Within HSE06, orthorhombic ZrGe2O6 (Pbcn, No. 60) is found to have a calculated electronic band gap of 4.82 eV.
tetragonal Ti3Re2In (P4/mmm, No. 123) was studied in r²SCAN, where its calculated electronic band gap equals 0.00 eV.
Within an optimally tuned hybrid with spin-orbit coupling, monoclinic Sr2P2Se6 (P21/c, No. 14) is found to have a calculated electronic band gap of 3.83 eV.
Within r²SCAN, tetragonal CeHgV2O8 (I-4m2, No. 119) is found to have a calculated electronic band gap of 1.93 eV.
AgCu2SbSe4 (I-4) was studied in r²SCAN+rVV10, where its calculated electronic band gap equals 0.00 eV.
Within r²SCAN+rVV10, rhombohedral Sc2RuZn3 (R-3m, No. 166) is found to have a calculated electronic band gap of 0.00 eV.
monoclinic InSb3Se6 (P21/m, No. 11) was studied in r²SCAN+rVV10, where its calculated electronic band gap equals 0.36 eV.
Within PBE0, triclinic Ca3La2Ag3TiF18 (P1, No. 1) is found to have a calculated electronic band gap of 4.21 eV.
Li2Ga2GeS6 (Fdd2) was studied in HSE06, where its calculated electronic band gap equals 3.73 eV. Experiment gives Li2Ga2GeS6 (Fdd2) a band gap of 3.65 eV.
Within HSE06, orthorhombic CuMg14AlO16 (Pmmm, No. 47) is found to have a calculated electronic band gap of 2.65 eV.
tetragonal CaCuSeF (P4/nmm, No. 129) was studied in HSE06, where its calculated electronic band gap equals 2.52 eV.
Within HSE06+D3, beta-As2Te3 (R-3m) is found to have a calculated electronic band gap of 0.28 eV. In experiments on As2Te3 (amorphous), the optical gap is 0.83 eV (300 K, liquid quenched).
Within HSE06, orthorhombic RbGd2CuSe4 (Cmcm, No. 63) is found to have a calculated electronic band gap of 1.73 eV.
Within HSE06, monoclinic Cu2Ga2TeSe3 (C2, No. 5) is found to have a calculated electronic band gap of 1.30 eV.
monoclinic HgZn7Te8O32 (C2, No. 5) was studied in HSE06 with spin-orbit coupling, where its calculated electronic band gap equals 2.09 eV.
Within r²SCAN+rVV10, monoclinic Ag2InTe3 (C2/m, No. 12) is found to have a calculated electronic band gap of 0.00 eV.